Computed values

Formula	Space group	Theory	Remark	Result
(10-10) NiAs-type scandium monotelluride surface	-	r²SCAN	on (10−10), with the saddle 0.11 eV below the gas	barrier to splitting gaseous H2O in r2SCAN 0.00 eV
matlockite-type barium fluoroiodide	-	r2SCAN+rVV10	-	net magnetic moment 0.00 μB/atom
BiAs3Te6	No. 160	HSE06+D3	without spin-orbit coupling	calculated band gap 0.41 eV
GaAl16As15S48	No. 8	HSE06	-	calculated band gap 1.97 eV
(1 0 2) Ir2ZnSi surface	No. 123	r²SCAN	-	adsorption energy of whole H2O in r2SCAN -0.38 eV
HgZn3S4	Pmn21	r2SCAN+rVV10	-	formation energy -0.77 eV/atom
Bi2WO6	C2/m	r2SCAN+rVV10	-	density-of-states mass of the electrons 2.93 mₑ; density-of-states mass of the holes 6.35 mₑ; electrons' least distance to the next band, among the states near their edge 0.04 eV; electron mass in the lightest direction 1.14 mₑ; electron mass in the heaviest direction 8.73 mₑ; distance from the electrons' edge to the other spin's 0.00 eV
CuHf6N4	No. 166	r²SCAN	-	bulk modulus 209 GPa